DFT results

CaZnSiO4·H2O (Cc) / r2SCAN / depth of the self-trapped hole's level: 2.11 eV / hole self-trapping energy: 0.81 eV
ordered LaBr0.25Cl0.75 (R-3m) / r2SCAN+rVV10 / formation energy: -1.8 eV per atom
C14 Laves phase NbFe2 (P63/mmc) / r2SCAN / volume: 14 Å³ per atom
silver perrhenate (112) (I41/a) / r2SCAN / surface energy: 0.2 J/m²
Sc6Co5 (I4/mmm) / r2SCAN / shear modulus: 58 GPa / Young's modulus: 143 GPa
double perovskite LiLa2RuO6 (011) / r2SCAN / ionization potential: 4.4 eV
Tl3Te2S4 (C2/c) / HSE06 with spin-orbit coupling / narrowing of HSE06's band gap by spin-orbit coupling: 0.00 eV
Zr3GeO8 (I-42m) / r2SCANh / calculated band gap: 5.5 eV
ZnC4O4N6H10Cl2 (P21/c) / HSE06+D3 / calculated least direct gap: 6.39 eV / density: 2.07 g/cm³ / energy above competing phases: 21 meV/atom
CrGeS3 (R-3) / r2SCAN+rVV10 / formation energy: -0.7 eV per atom
paraelectric thiourea (CH4N2S) / r2SCAN+rVV10 / density: 1.53 g/cm³ / energy above competing phases: 20 meV/atom / cohesive energy: 3.97 eV/atom
DyZnAsO (P4/nmm) / r2SCAN (remark: 4f moments left out) / net magnetic moment: 0.0 μB per atom